Computed values

With LDA, we obtain for AgCuGa2O4 (P-6m2) (remark: doubtful) a hole conductivity effective mass (directional harmonic mean) of 5.071 m0.
With r2SCAN, we obtain for Li2CdGeBr6 (R3) a hole conductivity effective mass (directional harmonic mean) of 1.765 m0.
Calculations on CsKGe2F6 (Pm) with MGGAC (remark: doubtful) yield a hole conductivity effective mass (directional harmonic mean) of 1.558 m0.
With HSE06, we obtain for BaSr₂NiS₄ (C2/c) (remark: not the ground state) a hole conductivity effective mass (directional harmonic mean) of 0.641 m0 and a highest spin moment of any atom of 1.499 μB.
With HLE16, we obtain for SbSAt (P2₁/m) a hole conductivity effective mass (directional harmonic mean) of 1.150 m0.
Calculations on ordered Sc₀.₅In₀.₅N (I4₁/amd) with r2SCAN yield a hole conductivity effective mass (directional harmonic mean) of 0.557 m0, a GH of 120.6 GPa, an aggregate Young's modulus Y (VRH) of 300.5 GPa, a single-crystal elastic constant C11 of 316.4 GPa and a single-crystal elastic constant C12 of 128.2 GPa.
With LDA, we obtain for aluminum niobate (P2₁2₁2) a hole conductivity effective mass (directional harmonic mean) of 1.400 m0.
With r2SCAN, we obtain for Cd5MgSTe5 (P3m1) a hole conductivity effective mass (directional harmonic mean) of 0.305 m0.
Calculations on Mg₂CdZnTe₄ (P4̄m2) with TASK yield a hole conductivity effective mass (directional harmonic mean) of 0.407 m0.
Calculations on MgCd₃TeS₂Se (Pm) with PBEsol yield a hole conductivity effective mass (directional harmonic mean) of 0.362 m0, a GH of 15.00 GPa, an aggregate Young's modulus Y (VRH) of 41.01 GPa, a highest phonon frequency at q = 0 for the cell used in the calculation of 353.6 1/cm, an excess enthalpy over a mechanical mixture of Pm MgCd₃S₃Se and Pm MgCd₃Te₃Se of 22.19 meV per atom and a ν (Hill average) of 0.367.
With PBEsol, we obtain for KNa₂MgH₅ (Immm) a hole conductivity effective mass (directional harmonic mean) of 0.983 m0, a GH of 19.44 GPa, an aggregate Young's modulus Y (VRH) of 46.89 GPa, a ν (Hill average) of 0.206 and a longitudinal wave velocity of the polycrystalline aggregate of 5.860 km s⁻¹.
Calculations on ordered CdAs₁.₂₅P₀.₇₅ (P2) with r2SCAN (remark: doubtful) yield a hole conductivity effective mass (directional harmonic mean) of 0.218 m0.